Computed values

compound & space group & system & functional & result & observed \\
\hline
tetragonal MgSnN$_2$ (magnesium tin nitride) & I-42d & under uniaxial strain of +2% in the [100] direction & DFT-PBEsol & strain-induced change in total energy 1.475 meV per atom; tension-positive uniaxial stress 1.842 GPa & - \\
ZnSnSe & P3m1 & - & DFT-HSE06 & elastic constant C$_{13}$ 41.44 GPa; elastic constant C$_{33}$ 84.56 GPa; elastic constant C$_{44}$ 25.71 GPa; ν$_{VRH}$ 0.306; polycrystalline longitudinal elastic wave velocity v$_l$ 3.571 km s⁻¹; v$_t$ (polycrystal) 1.889 km s⁻¹ & - \\
tetragonal RuBa$_2$N$_2$ & I4/mmm & - & r²SCANh & calculated min. direct gap 0.485 eV & - \\
Ni6GeSi2 & P-6 & - & AM05 & calculated E$_{gap}$ 0.0 eV & - \\
Sr3S2Se & P-3m1 & on the lattice of Ba3S2Se & B3LYP & calculated E$_{gap}$ 3.8 eV & - \\
SiGe & P3m1 & at 6 GPa & B3LYP & calculated E$_{gap}$ 1.6 eV & Si0.5Ge0.5 (alloy, amorphous): optical gap 1.45 eV (film, hydrogenated a-Si,Ge:H, about 50 at.% Ge, glow discharge, Tauc plot) \\
Mg3HgSe4 & P-43m & - & DFT-r2SCAN & orientationally averaged effective hole mass (harmonic average) 0.427 mₑ; ω$_{max}$(Γ) of the simulation cell 298.6 cm-1; E$_{mix}$ (ref. MgSe and HgSe, both F-43m) 6.796 meV per atom & - \\
tetragonal NiPdGe & P4/nmm & under uniaxial strain of -0.5% in the [001] direction & DFT-r2SCAN & mean density of states in a window of roughly ±0.2 eV centred on E$_F$ 0.160 states/eV per atom; orientationally averaged unscreened plasma frequency 3.458 eV; in-plane Drude plasma frequency 3.505 eV; bare c-axis plasma frequency ω$_p$,c 3.362 eV; direction-averaged ρλ 26.89 10⁻¹⁶ Ω m²; basal-plane ρλ 25.68 10⁻¹⁶ Ω m² & - \\